Task: estimate the r2SCAN meta-GGA result for rock salt Al0.75Sc0.25N with As on 2.08% of the anion sites (zero stress, one Al$_{36}$Sc$_{12}$N$_{47}$As special quasirandom structure (SQS)) (remark: the same calculation in r2SCAN+rVV10 missed its lab check).
Answer: relative energy (wurtzite phase = 0) 269.6 meV per formula unit

Q: What does rev-vdW-DF2 give for solid C2H9B3Cl2N4 (SMILES CN(C)B1NB(Cl)NB(Cl)N1) (molecular solid, space group: P$\bar{1}$, formula units per primitive cell: 4) (remark: this method missed its lab check on differences between like compounds; this functional's sublimation energies depend on the pseudopotentials)?
A: The ΔE$_{sub}$ (static, no vibrations) is 99.7 kJ mol⁻¹, the subl. enthalpy (298 K) is 94.2 kJ mol⁻¹, the cohesive energy of the crystal relative to unrelaxed molecules is 101.5 kJ mol⁻¹ and the negative of the intramolecular strain energy in the crystal is -1.8 kJ mol⁻¹.

Task: estimate the HSE06 hybrid DFT result for a missing Si atom paired with vanadium incorporated on the Si sublattice in 4H-carborundum (first defect on the hexagonal (h) and second on the cubic (k) Si site, net magnetic moment 1 μB when the charge is -2 and 0 μB when it is -3) (remark: the spin is unsure; may be a broken-symmetry spin state; such energies were too low in their lab check).
Answer: E$_{em}$ for electron capture at q = -2 (vertical, if radiative) 0.11 eV, vertical defect-to-conduction-band transition energy, initial charge -3 0.85 eV, vertical optical emission energy, defect to valence band, charge -3 before capture 2.29 eV and vertical optical ionization energy, hole to the valence band, initial charge state -2 3.03 eV

Task: estimate the r²SCAN+rVV10 result for fluorinated MgO(111) (13.1 bridging F nm⁻²) with 1.1 HF nm⁻² adsorbed (0.92 nm^2 surface supercell).
Answer: ΔV$_{vac}$ relative to the unmodified surface, referenced to the bulk-like potential in the slab interior 0.80 eV

Task: estimate the transition-state theory on HSE06//r²SCAN+rVV10 with r²SCAN+rVV10's prefactor result for a single Cu atom adsorbed on monolayer WS$_2$ (remark: the same calculation in r2SCAN+rVV10 missed its lab check on barriers; only a scale, as the barrier is under 3 kT).
Answer: single-path hopping rate in the most favorable direction at 250 °C 4.2e+11 s⁻¹ and single-path hopping rate in the most favorable direction at 400 °C 7.2e+11 s⁻¹

Q: What does LAK on r²SCAN geometries give for a Zn atom (bonded to 4 O at 1.91 to 2.09 Å) in amorphous gallium-zinc oxide (1:5 Ga:Zn) (sample 4, generated by quenching, no defect introduced) (remark: such values missed their lab check; a learned potential made the glass)?
A: The C_Q(⁶⁷Zn) is 27.6 MHz.

Task: estimate the optB88-vdW//rev-vdW-DF2 result for SiCl$_4$_ad on the CoSi(100) facet terminated by both Co and Si in the presence of 20.5 preadsorbed cobalt atoms per nm² (cell cross-section 1.17 nm^2) (remark: the same calculation in rev-vdW-DF2 missed its lab check on clean surfaces).
Answer: adsorption energy E$_{ads}$ (negative = bound) -0.70 eV and change in adsorbate binding energy from the clean surface (positive = weakened, negative = strengthened) 0.02 eV

Q: What does r²SCAN+rVV10 give for the short-circuited Fe/PbTiO$_3$/Fe heterostructure (tetragonal P4mm film, all layers (001)-oriented) (film 17 cation planes thick, TiO$_2$-terminated on both sides, bcc Fe strained to fit the film, abrupt interfaces and a single domain, plane 1 next to the interface P points away from) (remark: not checked against measurements)?
A: The layer-averaged cation Bader charge (cation layer 7) is 2.29 e, the layer-averaged cation Bader charge (cation layer 8) is 1.43 e, the layer-averaged cation Bader charge (cation layer 9) is 2.29 e, the layer-averaged cation Bader charge (cation layer 10) is 1.43 e, the layer-averaged cation Bader charge (cation layer 11) is 2.29 e and the layer-averaged cation Bader charge (cation layer 12) is 1.43 e.

Task: estimate the harmonic transition-state theory on RPBE//rev-vdW-DF2 result for conversion of the ring species cyclo[C(CH$_2$CH$_3$)(SiCl$_2$)CHCHCHCH]* to cyclo[C(CH$_2$CH$_3$)(SiCl)CHCHCHCH]* with release of Cl* onto Co/Si-terminated CoSi$_2$(110).
Answer: log10 of the rate constant of the forward reaction in s⁻¹ at 200 °C 10.9, log10 of the rate constant of the forward reaction in s⁻¹ at 300 °C 11.3, log10 of the rate constant of the forward reaction in s⁻¹ at 400 °C 11.6 and log10 of the reverse reaction rate per site in s⁻¹ at unit coverages and 300 °C 9.3

Task: estimate the RPBE on r²SCAN geometries result for vacancy-mediated Ir diffusion in Nb$_4$N$_3$ [I4/mmm] (substitutional on the Nb site, paired with V_Nb) (remark: not checked against measurements; activation energies built on it missed their lab check).
Answer: migration barrier within the (001) plane 3.62 eV, E$_m$ (3D), upper bound 3.75 eV and E$_{saddle}$,max (solute hops) − E$_{min}$ (solute–vacancy pair) 2.04 eV

Q: What does rev-vdW-DF2 give for subsurface nitrogen occupying an interstitial position in Cu(111) (nitrogen overlayer of 5.9 atoms/nm² (3 per cell), most loosely bound atom at its most stable interstitial site within a depth of 2.15 Å, others left adsorbed) (remark: this atom moved to a lower site on the surface, so it may no longer be the most weakly bound; metastable, as a structure with a displaced host atom lies lower)?
A: The maximum host-atom displacement induced by all N atoms in the cell is 0.96 Å and the substrate deformation energy per supercell caused by all its N atoms is 1.33 eV.

Q: What does ωB97M-V/C-PCM//B3LYP-D4 give for Si–H bond scission by HF(aq) in the SiH(SiH$_3$)F–H cluster model of Si (3 additional explicit H₂O, etchant at 1 mol L⁻¹, associative reaction path) (remark: this method missed its lab check; in ωB97M-V/SMD it lies below a neighboring minimum, so is no barrier from that side)?
A: The activation free energy ΔG‡ from the isolated reactants to TS1 at 25 °C (H transfer with formation of the Si-F bond) is 35.7 kJ mol⁻¹.

Q: What does HISS give for vacant O site in amorphous In–Y oxide (In:Y = 5:1) (electron chemical potential at the CBM, ½O$_2$ as the reservoir) (remark: a learned potential made the glass; not checked against measurements; some of its traps are shallow in r2SCAN, and may ionise in a larger cell; at some sites another trap is over 1 eV lower)?
A: The formation energy spread (1σ) over sites at charge 0 is 1.03 eV.

Task: estimate the DFT-LDA result for antipolar orthorhombic (Pbca) HfO2 with Sr on 3.12% of the cation sites and W on 3.12% of the cation sites (stress-free, one quasi-random Hf30SrWO64 cell) (remark: not checked against measurements).
Answer: energy above the polar orthorhombic phase (Pca2_1) -21.0 meV per formula unit

Task: estimate the DD-PBE0 on HSE06 geometries result for a vacancy–Nb defect pair (V$_{O}$–Nb$_{Hf}$) in monoclinic hafnium dioxide (charge -1, spin 1, on the O site with 4 Hf at a mean 2.20 Å, about C1 symmetry, nucleus: Hf with 7 O at 2.04 to 2.26 Å, 3.41 Å from the atom with the most spin).
Answer: net spin within the atom's Voronoi cell 0.007 electrons

Task: estimate the DD-RSH-CAM result for W incorporated on the Mg sublattice (W$_{Mg}$) in ordered Mg$_{0.25}$Zn$_{0.75}$Se [P$\bar{4}$3m] (alloy with an ordered atomic arrangement).
Answer: shortest W–Se separation, defect charge +2 2.44 Å, W displacement from the ideal lattice site, charge state +2 0.02 Å, shortest W–Se separation, defect charge +1 2.50 Å, W displacement from the ideal lattice site, charge state +1 0.16 Å, shortest W–Se separation, defect charge 0 2.55 Å and W displacement from the ideal lattice site, charge state 0 0.01 Å